Relaxed structures from a DFT study of these cases:
- MoOCl4 adsorbed on a full inhibitor layer of aniline (bound by aniline → C6H6N* + ½ H2; 2.7 per nm²) on bare W(110)
- the reaction [C6H5N]H* + MoOCl4 → [C6H5N]MoCl4(OH)* at a full inhibitor layer of aniline (bound by aniline → C6H6N* + ½ H2; 2.7 per nm²) on bare W(110)
- the reaction MoOCl4 → MoOCl3* + Cl* at a full inhibitor layer of aniline (bound by aniline → C6H6N* + ½ H2; 2.7 per nm²) on bare W(110)
- MoOCl4 adsorbed on a full inhibitor layer of aniline (bound by aniline → C6H6N* + ½ H2; 2.7 per nm²), less one molecule per cell, on bare W(110)
- the reaction MoOCl4 → MoOCl3* + Cl* at a full inhibitor layer of aniline (bound by aniline → C6H6N* + ½ H2; 2.7 per nm²), less one molecule per cell, on bare W(110)

They can include metastable forms and reference structures, such as a clean host or a free molecule. Learned potentials proposed many of the starting structures, and made any amorphous part.

A slab (C24Cl4H24MoN4OW84), relaxed in r2SCAN+rVV10 with the first 42 atoms held:
142
Lattice="12.9382 0 0 -5.9863 11.47 0 0 0 27.5" pbc="T T F"
W 3.862 0.273 6
W 11.586 0.819 6
W 6.373 1.365 6
W 1.159 1.912 6
W 8.883 2.458 6
W 3.669 3.004 6
W -1.545 3.55 6
W 6.179 4.096 6
W 0.965 4.643 6
W 8.69 5.189 6
W 3.476 5.735 6
W -1.738 6.281 6
W 5.986 6.827 6
W 0.772 7.374 6
W 8.497 7.92 6
W 3.283 8.466 6
W -1.931 9.012 6
W 5.793 9.558 6
W 0.579 10.104 6
W -4.635 10.651 6
W 3.09 11.197 6
W 0 0 8.235
W 7.724 0.546 8.235
W 2.51 1.092 8.235
W 10.235 1.639 8.235
W 5.021 2.185 8.235
W -0.193 2.731 8.235
W 7.531 3.277 8.235
W 2.317 3.823 8.235
W 10.042 4.37 8.235
W 4.828 4.916 8.235
W -0.386 5.462 8.235
W 7.338 6.008 8.235
W 2.124 6.554 8.235
W -3.09 7.101 8.235
W 4.635 7.647 8.235
W -0.579 8.193 8.235
W 7.145 8.739 8.235
W 1.931 9.285 8.235
W -3.283 9.832 8.235
W 4.441 10.378 8.235
W -0.772 10.924 8.235
W 11.585 0.839 10.442
W -1.546 3.553 10.445
W 0.756 7.401 10.435
W 3.287 8.452 10.443
W 0.586 10.11 10.425
W 3.112 11.164 10.412
W 3.868 0.265 10.452
W 6.348 1.362 10.464
W 1.158 1.917 10.52
W 8.883 2.461 10.468
W 3.643 3.013 10.472
W 6.202 4.079 10.462
W 0.967 4.648 10.492
W 8.702 5.195 10.482
W 3.462 5.746 10.482
W -1.753 6.282 10.48
W 6.001 6.82 10.46
W 8.5 7.924 10.52
W -1.945 9.017 10.507
W 5.812 9.553 10.512
W -4.622 10.655 10.518
W 7.851 0.529 12.565
W 10.249 1.701 12.589
W 4.845 4.864 12.626
W -0.383 5.517 12.561
W -0.57 8.23 12.596
W 4.4 10.412 12.576
W 2.626 1.091 12.69
W 5.031 2.154 12.652
W -0.179 2.756 12.666
W 7.501 3.287 12.711
W 9.988 4.334 12.655
W 7.321 5.991 12.667
W 2.078 6.569 12.657
W 4.635 7.623 12.712
W 7.085 8.752 12.684
W 1.924 9.245 12.68
W -3.254 9.829 12.724
W -0.684 10.919 12.716
W 12.772 0.016 12.781
W 2.289 3.923 12.85
W -3.047 7.046 12.828
N 6.308 2.154 14.352
N 0.947 3.26 14.44
N 2.7 5.578 14.403
C 6.669 0.76 14.542
N 10.063 5.439 14.458
C 4.077 5.994 14.572
C -5.135 10.53 14.629
C 2.538 10.571 14.623
C -3.802 11.22 14.635
C 8.095 0.508 14.714
C 0.93 1.877 14.693
C 2.201 1.202 14.801
C 5.019 4.914 14.812
C 5.849 7.69 14.809
C 0.178 9.819 14.782
C -0.312 1.209 14.94
C 6.434 5.263 14.861
C 6.861 6.626 14.871
C 4.439 7.372 14.874
C 1.604 9.487 14.852
C -0.308 11.192 14.851
H 9.19 5.344 14.971
H -0.653 6.936 15.005
Cl -2.949 8.34 15.022
H 7.832 9.517 15.02
H 3.57 10.397 14.96
C 6.612 11.262 15.012
H 11.768 1.794 15.25
H 6.066 2.639 15.217
H 0.506 3.839 15.15
H -0.487 9.089 15.238
H -3.037 10.748 15.241
H 8.694 1.221 15.275
H 7.102 4.549 15.336
H 2.169 5.495 15.269
H 6.116 8.612 15.314
H 4.651 4.063 15.379
C -1.836 5.188 15.4
H 7.764 6.853 15.423
H 3.754 8.016 15.41
H 2.923 1.647 15.479
H 1.889 8.661 15.494
H 5.796 10.754 15.508
H -1.152 11.422 15.493
C -0.737 6.03 15.589
H 10.112 3.428 16.116
C -1.966 4.077 16.25
C 0.179 5.785 16.619
H 0.977 6.5 16.792
O 7.76 9.211 17.236
C -1.05 3.829 17.257
C 0.03 4.692 17.458
Cl 8.993 6.144 17.659
Mo -3.758 8.453 17.66
Cl -1.829 9.746 17.749
H -1.187 2.975 17.909
H 0.727 4.518 18.268
Cl -3.918 8.483 19.946

A slab (C24Cl4H24MoN4OW84, net moment 1.9 μB), relaxed in r2SCAN+rVV10 with the first 42 atoms held:
142
Lattice="12.9382 0 0 -5.9863 11.47 0 0 0 27.5" pbc="T T F"
W 3.862 0.273 6
W 11.586 0.819 6
W 6.373 1.365 6
W 1.159 1.912 6
W 8.883 2.458 6
W 3.669 3.004 6
W -1.545 3.55 6
W 6.179 4.096 6
W 0.965 4.643 6
W 8.69 5.189 6
W 3.476 5.735 6
W -1.738 6.281 6
W 5.986 6.827 6
W 0.772 7.374 6
W 8.497 7.92 6
W 3.283 8.466 6
W -1.931 9.012 6
W 5.793 9.558 6
W 0.579 10.104 6
W -4.635 10.651 6
W 3.09 11.197 6
W 0 0 8.235
W 7.724 0.546 8.235
W 2.51 1.092 8.235
W 10.235 1.639 8.235
W 5.021 2.185 8.235
W -0.193 2.731 8.235
W 7.531 3.277 8.235
W 2.317 3.823 8.235
W 10.042 4.37 8.235
W 4.828 4.916 8.235
W -0.386 5.462 8.235
W 7.338 6.008 8.235
W 2.124 6.554 8.235
W -3.09 7.101 8.235
W 4.635 7.647 8.235
W -0.579 8.193 8.235
W 7.145 8.739 8.235
W 1.931 9.285 8.235
W -3.283 9.832 8.235
W 4.441 10.378 8.235
W -0.772 10.924 8.235
W 11.595 0.844 10.444
W -1.546 3.573 10.428
W 3.283 8.452 10.423
W 0.581 10.092 10.442
W 3.112 11.172 10.419
W 3.872 0.26 10.452
W 6.365 1.374 10.476
W 1.163 1.927 10.491
W 8.89 2.471 10.482
W 3.655 3.006 10.48
W 6.207 4.076 10.458
W 0.966 4.637 10.488
W 8.694 5.193 10.498
W 3.461 5.736 10.474
W -1.756 6.287 10.488
W 5.991 6.829 10.475
W 0.752 7.383 10.458
W 8.479 7.925 10.49
W -1.932 9.001 10.493
W 5.797 9.552 10.502
W -4.629 10.646 10.479
W 7.86 0.531 12.583
W 10.293 1.665 12.573
W 4.837 4.825 12.617
W -0.476 5.468 12.629
W 2.128 6.542 12.602
W 1.935 9.232 12.649
W 4.393 10.389 12.569
W 12.877 0.074 12.667
W 2.616 1.083 12.669
W 5.067 2.149 12.665
W -0.183 2.811 12.662
W 10.028 4.362 12.693
W 7.269 6.054 12.655
W 4.613 7.64 12.719
W -0.573 8.225 12.687
W -3.339 9.821 12.678
W -0.69 10.906 12.702
W 7.573 3.248 12.807
W -3.137 7.124 12.798
W 7.092 8.814 12.775
W 2.247 3.854 12.857
N 6.295 2.127 14.4
N 0.997 2.768 14.446
N 2.533 5.533 14.41
N 9.007 4.051 14.533
C 6.632 0.731 14.56
C 1.153 1.334 14.601
C 3.901 5.93 14.594
C 8.029 0.421 14.746
C 6.224 5.123 14.712
C 2.443 10.49 14.691
C -0.007 0.521 14.849
C 2.463 0.771 14.839
C 4.809 4.829 14.775
H 8.643 4.954 14.822
C 6.746 6.459 14.838
O -3.111 7.088 14.776
C 1.476 9.435 14.83
C 0.057 9.822 14.753
C -4.609 9.901 14.774
C 7.035 10.571 14.848
C -3.418 10.77 14.757
C -0.366 11.206 14.838
Cl -0.299 6.669 14.868
C 4.337 7.282 14.889
C 5.761 7.544 14.852
H 11.022 2.432 14.981
H 6.849 4.334 15.09
H 3.461 10.295 15.052
H 12.036 0.973 15.223
H 1.936 5.631 15.231
H -0.627 9.14 15.238
H 8.649 1.121 15.277
H 6.083 2.588 15.286
H 0.713 3.252 15.299
H 4.445 3.959 15.312
H 6.2 10.075 15.319
H -2.592 10.328 15.301
H 3.666 7.973 15.383
H 6.071 8.413 15.413
H 1.713 8.569 15.437
H -4.485 8.99 15.355
H 4.777 0.02 15.451
H 3.141 1.33 15.477
H 7.617 6.609 15.466
C 9.241 3.303 15.717
C 10.318 2.428 15.816
Mo -2.341 6.795 16.42
C 8.4 3.447 16.828
H 7.613 4.189 16.827
H 11.377 1.012 17.045
C 10.521 1.671 16.965
Cl -1.296 4.982 17.408
Cl -1.587 8.706 17.432
Cl 8.686 6.741 17.755
C 9.653 1.784 18.043
C 8.603 2.69 17.972
H 7.944 2.827 18.821
H 9.817 1.199 18.938

A slab (C24Cl4H24MoN4OW84, net moment 1.6 μB), relaxed in r2SCAN+rVV10 with the first 42 atoms held:
142
Lattice="12.9382 0 0 -5.9863 11.47 0 0 0 27.5" pbc="T T F"
W 3.862 0.273 6
W 11.586 0.819 6
W 6.373 1.365 6
W 1.159 1.912 6
W 8.883 2.458 6
W 3.669 3.004 6
W -1.545 3.55 6
W 6.179 4.096 6
W 0.965 4.643 6
W 8.69 5.189 6
W 3.476 5.735 6
W -1.738 6.281 6
W 5.986 6.827 6
W 0.772 7.374 6
W 8.497 7.92 6
W 3.283 8.466 6
W -1.931 9.012 6
W 5.793 9.558 6
W 0.579 10.104 6
W -4.635 10.651 6
W 3.09 11.197 6
W 0 0 8.235
W 7.724 0.546 8.235
W 2.51 1.092 8.235
W 10.235 1.639 8.235
W 5.021 2.185 8.235
W -0.193 2.731 8.235
W 7.531 3.277 8.235
W 2.317 3.823 8.235
W 10.042 4.37 8.235
W 4.828 4.916 8.235
W -0.386 5.462 8.235
W 7.338 6.008 8.235
W 2.124 6.554 8.235
W -3.09 7.101 8.235
W 4.635 7.647 8.235
W -0.579 8.193 8.235
W 7.145 8.739 8.235
W 1.931 9.285 8.235
W -3.283 9.832 8.235
W 4.441 10.378 8.235
W -0.772 10.924 8.235
W 11.585 0.838 10.446
W -1.546 3.549 10.446
W 0.757 7.401 10.435
W 3.287 8.452 10.444
W 0.586 10.11 10.425
W 3.112 11.165 10.412
W 3.867 0.266 10.454
W 6.347 1.363 10.463
W 1.157 1.918 10.524
W 8.884 2.461 10.469
W 3.642 3.013 10.475
W 6.2 4.079 10.46
W 0.966 4.647 10.492
W 8.702 5.192 10.477
W 3.462 5.746 10.481
W -1.753 6.281 10.477
W 6.002 6.819 10.458
W 8.502 7.929 10.52
W -1.943 9.02 10.506
W 5.812 9.553 10.514
W -4.627 10.658 10.517
W 7.847 0.529 12.563
W 10.248 1.698 12.594
W 4.846 4.866 12.628
W -0.386 5.514 12.555
W -0.563 8.232 12.591
W 4.399 10.414 12.575
W 2.623 1.085 12.695
W 5.029 2.156 12.653
W -0.18 2.752 12.671
W 7.502 3.288 12.708
W 9.988 4.333 12.654
W 7.322 5.993 12.662
W 2.08 6.568 12.655
W 4.635 7.623 12.711
W 7.077 8.75 12.688
W 1.922 9.248 12.679
W -3.24 9.837 12.734
W -0.68 10.921 12.72
W 12.771 0.008 12.79
W -3.047 7.032 12.805
W 2.288 3.93 12.856
N 6.311 2.159 14.351
N 0.943 3.273 14.446
N 2.706 5.585 14.407
C 6.673 0.766 14.542
N 10.017 5.457 14.458
C 4.083 6.004 14.57
C 2.538 10.573 14.625
C 8.101 0.513 14.71
C 0.93 1.891 14.701
C -5.125 10.537 14.671
C -3.798 11.234 14.653
C 2.202 1.219 14.807
C 5.03 4.926 14.812
C 5.852 7.707 14.802
Cl -2.908 8.4 14.842
C 0.179 9.834 14.821
C -0.31 1.22 14.947
C 6.445 5.283 14.856
H 9.129 5.345 14.938
C 6.872 6.649 14.874
C 4.442 7.382 14.87
C 1.601 9.497 14.862
C -0.303 11.203 14.867
H -0.667 6.904 14.993
H 3.571 10.395 14.959
C 6.619 11.272 15.028
H 7.849 9.535 15.088
H 6.069 2.645 15.215
H 0.499 3.854 15.153
H 8.702 1.224 15.273
H 11.769 1.804 15.258
H 7.111 4.566 15.331
H 2.177 5.506 15.275
H 6.11 8.632 15.307
H -0.486 9.103 15.274
H -3.032 10.774 15.266
H 4.669 4.08 15.389
C -1.908 5.205 15.424
H 7.771 6.885 15.432
H 3.757 8.025 15.408
H 2.924 1.664 15.486
H 1.894 8.658 15.483
H 5.803 10.766 15.527
H -1.158 11.446 15.49
C -0.784 6.016 15.599
H 9.986 3.486 16.168
C -2.075 4.115 16.294
C 0.12 5.765 16.636
H 0.933 6.465 16.803
C -1.168 3.86 17.307
O 7.338 9.189 17.382
C -0.063 4.692 17.494
Cl 9.154 6.439 17.922
Cl -2.29 9.957 17.888
H -1.332 3.022 17.974
Mo -4.204 8.69 18.184
H 0.623 4.515 18.312
Cl -4.529 8.823 20.44

A slab (C24Cl4H24MoN4OW84), relaxed in r2SCAN+rVV10 with the first 42 atoms held:
142
Lattice="12.9382 0 0 -5.9863 11.47 0 0 0 27.5" pbc="T T F"
W 3.862 0.273 6
W 11.586 0.819 6
W 6.373 1.365 6
W 1.159 1.912 6
W 8.883 2.458 6
W 3.669 3.004 6
W -1.545 3.55 6
W 6.179 4.096 6
W 0.965 4.643 6
W 8.69 5.189 6
W 3.476 5.735 6
W -1.738 6.281 6
W 5.986 6.827 6
W 0.772 7.374 6
W 8.497 7.92 6
W 3.283 8.466 6
W -1.931 9.012 6
W 5.793 9.558 6
W 0.579 10.104 6
W -4.635 10.651 6
W 3.09 11.197 6
W 0 0 8.235
W 7.724 0.546 8.235
W 2.51 1.092 8.235
W 10.235 1.639 8.235
W 5.021 2.185 8.235
W -0.193 2.731 8.235
W 7.531 3.277 8.235
W 2.317 3.823 8.235
W 10.042 4.37 8.235
W 4.828 4.916 8.235
W -0.386 5.462 8.235
W 7.338 6.008 8.235
W 2.124 6.554 8.235
W -3.09 7.101 8.235
W 4.635 7.647 8.235
W -0.579 8.193 8.235
W 7.145 8.739 8.235
W 1.931 9.285 8.235
W -3.283 9.832 8.235
W 4.441 10.378 8.235
W -0.772 10.924 8.235
W 3.868 0.261 10.432
W 6.187 4.075 10.441
W 8.672 5.196 10.445
W 3.288 8.464 10.443
W 3.113 11.175 10.435
W 11.591 0.844 10.476
W 6.358 1.367 10.466
W 1.161 1.938 10.456
W 8.871 2.446 10.479
W 3.657 3.028 10.456
W -1.554 3.564 10.453
W 0.972 4.643 10.502
W 3.467 5.745 10.515
W -1.756 6.294 10.504
W 5.99 6.833 10.492
W 0.769 7.37 10.49
W 8.501 7.936 10.49
W -1.921 9 10.499
W 5.809 9.549 10.496
W 0.587 10.08 10.451
W -4.626 10.643 10.456
W 0.032 0.059 12.628
W 7.768 0.514 12.598
W 2.584 1.106 12.587
W 5.007 2.214 12.628
W 9.946 4.325 12.61
W 7.34 5.993 12.564
W 4.424 10.389 12.639
W 10.263 1.593 12.663
W -0.169 2.81 12.709
W 4.898 4.889 12.671
W -0.454 5.53 12.67
W 2.189 6.521 12.672
W -0.553 8.282 12.74
W 7.159 8.788 12.732
W 1.938 9.279 12.653
W -3.326 9.825 12.689
W -0.776 10.935 12.675
W 7.497 3.206 12.771
W -3.122 7.101 12.785
W 4.613 7.803 12.814
W 2.28 3.799 12.851
O 11.107 2.99 13.895
N 6.162 2.128 14.364
N 1.15 2.745 14.416
N 2.394 5.237 14.432
C 6.395 0.708 14.508
C 1.306 1.328 14.588
C 6.068 5.88 14.556
C 6.014 7.38 14.617
Cl 10.397 0.175 14.737
C 3.624 5.887 14.657
C -0.419 9.853 14.728
C 7.724 0.294 14.805
C 0.131 0.568 14.842
C 2.575 0.742 14.806
Mo -1.993 5.033 14.79
C 4.832 5.121 14.806
C 0.952 9.377 14.846
C -4.552 9.939 14.801
C -3.351 10.742 14.804
C -0.673 11.279 14.796
Cl -0.24 6.659 14.89
C 3.587 7.297 14.943
C 1.984 10.337 14.881
C 7.119 10.622 14.875
H 6.929 5.418 15.045
H 8.792 6.251 15.026
H 6.926 7.856 14.985
Cl 8.699 3.775 15.076
N -3.239 6.691 15.142
C 4.793 8.023 15.054
H 6.049 2.63 15.244
H 1.722 5.299 15.195
H -1.185 9.241 15.182
H 8.336 0.998 15.344
H 12.256 1.132 15.259
H 3.298 1.358 15.327
H 0.806 3.212 15.262
H 2.666 7.721 15.311
H 6.285 10.117 15.332
H 4.536 0.198 15.419
H 1.111 8.493 15.445
H -4.457 9.023 15.368
H 2.893 10.015 15.358
H -2.587 10.282 15.409
H 4.822 4.259 15.466
H 4.808 8.987 15.54
C -3.328 7.31 16.423
H -1.303 8.024 16.6
Cl -0.982 3.947 16.701
H 7.588 6.621 16.701
C -2.282 7.995 17.048
C 8.395 7.21 17.122
C 8.21 7.832 18.346
C -2.472 8.617 18.275
H -1.64 9.144 18.728
H 7.254 7.74 18.849
C -3.697 8.56 18.926
H -3.838 9.054 19.879

A slab (C24Cl4H24MoN4OW84), relaxed in r2SCAN+rVV10 with the first 42 atoms held:
142
Lattice="12.9382 0 0 -5.9863 11.47 0 0 0 27.5" pbc="T T F"
W 3.862 0.273 6
W 11.586 0.819 6
W 6.373 1.365 6
W 1.159 1.912 6
W 8.883 2.458 6
W 3.669 3.004 6
W -1.545 3.55 6
W 6.179 4.096 6
W 0.965 4.643 6
W 8.69 5.189 6
W 3.476 5.735 6
W -1.738 6.281 6
W 5.986 6.827 6
W 0.772 7.374 6
W 8.497 7.92 6
W 3.283 8.466 6
W -1.931 9.012 6
W 5.793 9.558 6
W 0.579 10.104 6
W -4.635 10.651 6
W 3.09 11.197 6
W 0 0 8.235
W 7.724 0.546 8.235
W 2.51 1.092 8.235
W 10.235 1.639 8.235
W 5.021 2.185 8.235
W -0.193 2.731 8.235
W 7.531 3.277 8.235
W 2.317 3.823 8.235
W 10.042 4.37 8.235
W 4.828 4.916 8.235
W -0.386 5.462 8.235
W 7.338 6.008 8.235
W 2.124 6.554 8.235
W -3.09 7.101 8.235
W 4.635 7.647 8.235
W -0.579 8.193 8.235
W 7.145 8.739 8.235
W 1.931 9.285 8.235
W -3.283 9.832 8.235
W 4.441 10.378 8.235
W -0.772 10.924 8.235
W 3.874 0.26 10.446
W 3.284 8.449 10.434
W 0.589 10.099 10.429
W 3.116 11.169 10.419
W 11.587 0.848 10.451
W 6.357 1.365 10.459
W 1.16 1.926 10.491
W 8.902 2.487 10.491
W 3.648 3.004 10.478
W -1.547 3.575 10.456
W 6.211 4.078 10.458
W 0.966 4.64 10.494
W 8.698 5.199 10.488
W 3.457 5.739 10.481
W -1.765 6.267 10.494
W 5.991 6.83 10.467
W 0.751 7.378 10.456
W 8.479 7.927 10.483
W -1.928 9.005 10.474
W 5.796 9.551 10.502
W -4.629 10.647 10.48
W 7.854 0.538 12.544
W 10.267 1.715 12.616
W 4.85 4.831 12.613
W 7.304 6.029 12.641
W 2.102 6.541 12.646
W -0.586 8.233 12.612
W 4.4 10.395 12.567
W 12.871 0.069 12.661
W 2.625 1.072 12.676
W 5.054 2.134 12.656
W -0.192 2.784 12.65
W 7.5 3.266 12.721
W -0.429 5.496 12.679
W -3.099 7.148 12.735
W 4.63 7.624 12.723
W 1.939 9.22 12.67
W -3.328 9.826 12.672
W -0.681 10.907 12.703
W 2.267 3.839 12.84
W 7.109 8.792 12.771
W 9.971 4.365 12.864
N 6.34 2.106 14.362
N 1.013 2.779 14.422
N 2.635 5.516 14.409
C 6.722 0.718 14.541
C 1.158 1.349 14.601
C 4.011 5.907 14.581
C 2.58 10.526 14.631
C 8.14 0.46 14.706
C 6.352 5.115 14.7
C 0.215 9.769 14.71
C -3.403 10.792 14.745
C 2.472 0.792 14.839
C 4.93 4.804 14.77
C 6.835 6.459 14.81
O -3.033 7.104 14.794
C 5.848 7.536 14.836
C 1.641 9.445 14.831
C -4.597 9.915 14.772
C -0.263 11.153 14.819
C 0.001 0.532 14.856
C 4.426 7.266 14.885
C 7.048 10.586 14.857
H 7.035 4.35 15.046
N 9.856 4.604 14.952
H 3.613 10.351 14.973
H 12.021 0.976 15.188
H 8.759 1.176 15.235
H 6.117 2.578 15.24
Cl -0.316 5.674 15.165
H -2.744 7.958 15.162
H -0.44 9.017 15.161
H 0.786 3.3 15.269
H 4.571 3.942 15.323
H 2.059 5.566 15.25
H 7.757 6.616 15.348
H 6.215 10.083 15.327
H -2.571 10.364 15.293
H 3.762 7.933 15.422
H 6.158 8.405 15.397
H -4.485 9.026 15.391
H 3.147 1.347 15.485
H -1.225 2.849 15.512
H 1.902 8.602 15.461
H -1.07 11.393 15.502
C 9.748 3.546 15.904
C 10.832 2.675 16.113
Mo -2.512 5.827 16.355
H 7.804 4.105 16.648
C 8.619 3.404 16.732
Cl -1.66 8.031 17.011
C 10.797 1.722 17.115
H 11.664 1.099 17.302
Cl 8.535 6.405 17.642
C 8.584 2.438 17.728
C 9.669 1.598 17.925
Cl -1.434 5.003 18.24
H 7.715 2.368 18.371
H 9.653 0.864 18.721

A slab (C24Cl4H24MoN4OW84, net moment 1.4 μB), relaxed in r2SCAN+rVV10 with the first 42 atoms held:
142
Lattice="12.9382 0 0 -5.9863 11.47 0 0 0 27.5" pbc="T T F"
W 3.862 0.273 6
W 11.586 0.819 6
W 6.373 1.365 6
W 1.159 1.912 6
W 8.883 2.458 6
W 3.669 3.004 6
W -1.545 3.55 6
W 6.179 4.096 6
W 0.965 4.643 6
W 8.69 5.189 6
W 3.476 5.735 6
W -1.738 6.281 6
W 5.986 6.827 6
W 0.772 7.374 6
W 8.497 7.92 6
W 3.283 8.466 6
W -1.931 9.012 6
W 5.793 9.558 6
W 0.579 10.104 6
W -4.635 10.651 6
W 3.09 11.197 6
W 0 0 8.235
W 7.724 0.546 8.235
W 2.51 1.092 8.235
W 10.235 1.639 8.235
W 5.021 2.185 8.235
W -0.193 2.731 8.235
W 7.531 3.277 8.235
W 2.317 3.823 8.235
W 10.042 4.37 8.235
W 4.828 4.916 8.235
W -0.386 5.462 8.235
W 7.338 6.008 8.235
W 2.124 6.554 8.235
W -3.09 7.101 8.235
W 4.635 7.647 8.235
W -0.579 8.193 8.235
W 7.145 8.739 8.235
W 1.931 9.285 8.235
W -3.283 9.832 8.235
W 4.441 10.378 8.235
W -0.772 10.924 8.235
W 3.874 0.261 10.446
W 11.586 0.848 10.449
W 3.283 8.449 10.434
W 0.589 10.099 10.429
W 3.115 11.17 10.42
W 6.359 1.366 10.46
W 1.16 1.925 10.49
W 8.903 2.49 10.494
W 3.648 3.003 10.477
W -1.546 3.576 10.454
W 6.211 4.077 10.457
W 0.967 4.64 10.494
W 8.698 5.2 10.487
W 3.456 5.739 10.48
W -1.766 6.265 10.495
W 5.991 6.83 10.467
W 0.751 7.376 10.456
W 8.48 7.926 10.484
W -1.929 9.003 10.473
W 5.795 9.551 10.501
W -4.63 10.646 10.479
W 7.857 0.537 12.55
W 10.27 1.715 12.615
W -0.194 2.781 12.645
W 4.849 4.829 12.608
W 7.301 6.031 12.634
W 2.103 6.539 12.647
W -0.589 8.229 12.607
W 4.399 10.393 12.567
W 12.871 0.07 12.66
W 2.623 1.072 12.674
W 5.051 2.135 12.656
W 7.502 3.264 12.723
W -0.426 5.498 12.685
W -3.097 7.148 12.747
W 4.631 7.622 12.723
W 1.94 9.221 12.671
W -3.331 9.826 12.668
W -0.679 10.909 12.7
W 2.268 3.838 12.839
W 7.103 8.795 12.771
W 9.982 4.369 12.897
N 6.33 2.097 14.362
N 1.009 2.771 14.418
N 2.64 5.515 14.409
C 6.71 0.708 14.54
C 1.154 1.342 14.599
C 4.017 5.903 14.58
C 2.571 10.522 14.644
C 8.127 0.453 14.714
C 6.359 5.107 14.687
C 0.209 9.759 14.698
C -3.409 10.784 14.745
C 2.468 0.784 14.838
C 4.935 4.798 14.764
C 6.842 6.451 14.804
O -3.071 7.15 14.801
C 5.856 7.529 14.835
C 1.635 9.437 14.831
C -4.603 9.91 14.767
C -0.273 11.141 14.816
C -0.004 0.525 14.853
N 9.839 4.581 14.935
C 4.433 7.261 14.885
C 7.042 10.579 14.853
H 7.041 4.341 15.035
H 3.603 10.349 14.988
H -0.445 9.001 15.141
H 12.018 0.969 15.19
H 8.739 1.172 15.243
H 6.122 2.573 15.241
Cl -0.288 5.609 15.176
H -2.779 7.999 15.17
H 0.771 3.293 15.263
H 4.577 3.937 15.319
H 2.065 5.564 15.25
H 7.765 6.607 15.343
H 6.21 10.075 15.323
H -2.578 10.355 15.293
H 3.771 7.927 15.424
H 6.168 8.394 15.4
H -4.495 9.015 15.377
H 3.142 1.339 15.483
H -1.291 2.782 15.477
H 1.894 8.593 15.459
H -1.082 11.377 15.498
C 9.712 3.54 15.893
C 10.771 2.635 16.092
Mo -2.491 5.835 16.378
H 7.806 4.176 16.678
C 8.599 3.448 16.75
Cl -1.577 7.992 17.012
C 10.726 1.694 17.104
H 11.576 1.044 17.28
Cl 8.551 6.481 17.642
C 8.554 2.491 17.756
C 9.612 1.615 17.94
Cl -1.457 4.938 18.262
H 7.698 2.46 18.419
H 9.587 0.89 18.743

A slab (C18Cl4H18MoN3OW84), relaxed in r2SCAN+rVV10 with the first 42 atoms held:
129
Lattice="12.9382 0 0 -5.9863 11.47 0 0 0 25" pbc="T T F"
W 3.862 0.273 6
W 11.586 0.819 6
W 6.373 1.365 6
W 1.159 1.912 6
W 8.883 2.458 6
W 3.669 3.004 6
W -1.545 3.55 6
W 6.179 4.096 6
W 0.965 4.643 6
W 8.69 5.189 6
W 3.476 5.735 6
W -1.738 6.281 6
W 5.986 6.827 6
W 0.772 7.374 6
W 8.497 7.92 6
W 3.283 8.466 6
W -1.931 9.012 6
W 5.793 9.558 6
W 0.579 10.104 6
W -4.635 10.651 6
W 3.09 11.197 6
W 0 0 8.235
W 7.724 0.546 8.235
W 2.51 1.092 8.235
W 10.235 1.639 8.235
W 5.021 2.185 8.235
W -0.193 2.731 8.235
W 7.531 3.277 8.235
W 2.317 3.823 8.235
W 10.042 4.37 8.235
W 4.828 4.916 8.235
W -0.386 5.462 8.235
W 7.338 6.008 8.235
W 2.124 6.554 8.235
W -3.09 7.101 8.235
W 4.635 7.647 8.235
W -0.579 8.193 8.235
W 7.145 8.739 8.235
W 1.931 9.285 8.235
W -3.283 9.832 8.235
W 4.441 10.378 8.235
W -0.772 10.924 8.235
W 3.872 0.275 10.438
W -1.522 3.554 10.422
W 3.289 8.454 10.44
W 0.592 10.109 10.428
W 3.124 11.176 10.431
W 11.597 0.823 10.46
W 6.351 1.356 10.452
W 1.156 1.92 10.525
W 8.879 2.45 10.476
W 3.645 3.016 10.484
W 6.198 4.092 10.483
W 0.971 4.654 10.498
W 8.683 5.203 10.474
W 3.463 5.748 10.486
W -1.755 6.274 10.478
W 5.993 6.821 10.474
W 0.75 7.383 10.453
W 8.477 7.905 10.495
W -1.931 9.02 10.471
W 5.809 9.548 10.518
W -4.625 10.653 10.495
W 7.852 0.528 12.608
W 10.268 1.661 12.631
W -0.168 2.783 12.632
W 10.042 4.333 12.587
W 2.078 6.578 12.631
W -0.58 8.264 12.585
W -3.279 9.854 12.632
W 4.409 10.42 12.597
W 2.639 1.066 12.712
W 5.023 2.162 12.664
W 7.459 3.205 12.678
W 4.856 4.874 12.661
W -0.471 5.528 12.716
W -3.096 7.165 12.741
W 4.636 7.623 12.721
W 7.094 8.747 12.682
W 1.936 9.249 12.662
W -0.685 10.939 12.699
W 12.852 0.043 12.81
W 2.266 3.898 12.829
W 7.315 6.011 12.823
O 8.41 4.565 13.889
N 6.216 2.108 14.395
N 1.008 3.016 14.401
N 2.571 5.589 14.395
C 6.567 0.707 14.557
C 1.079 1.606 14.614
C 3.929 6.011 14.591
C -4.971 10.285 14.61
C -3.635 10.99 14.601
C 0.077 9.763 14.728
C 2.439 10.529 14.685
C 7.986 0.456 14.761
C 2.376 0.981 14.826
Mo -2.729 5.498 14.785
C 1.507 9.437 14.832
C -0.407 11.137 14.844
Cl 10.396 2.955 14.895
C 4.852 4.941 14.899
C 4.297 7.385 14.897
C 5.7 7.7 14.897
C -0.121 0.925 15.022
H 8.016 9.252 14.964
H 3.464 10.361 15.042
C 6.21 5.301 15.118
C 6.681 6.622 15.059
H -0.584 9.002 15.144
C 6.809 11.006 15.079
H 0.624 3.554 15.178
H 1.996 5.587 15.235
Cl -2.874 7.885 15.173
H -2.859 10.466 15.156
H 8.564 1.177 15.325
H 6.067 2.611 15.268
H 4.447 4.041 15.349
Cl -0.387 5.752 15.298
H 3.578 8.056 15.343
H 11.991 1.502 15.399
H 5.96 8.641 15.361
H 6.896 4.559 15.504
H 1.763 8.59 15.46
H 5.968 10.494 15.524
H -1.263 11.374 15.465
H 3.041 1.41 15.57
H 7.595 6.844 15.594
Cl 9.195 5.22 16.962
